Calculated properties

[HSE06 + transition-state theory with r2SCAN prefactors] oxygen vacancy in amorphous InGaZnO4 (cooling rate 3 K/ps), S7 (168-atom structural model) (remark: a learned potential made the glass; not checked against measurements): log10 of the defect diffusion coefficient in cm²/s for charge state +2 at 100 °C = -20.5, log10 of the defect diffusion coefficient in cm²/s for charge state +2 at 200 °C = -16.8, log10 of the defect diffusion coefficient in cm²/s for charge state +2 at 300 °C = -14.3, log10 of the defect diffusion coefficient in cm²/s for charge state +2 at 400 °C = -12.6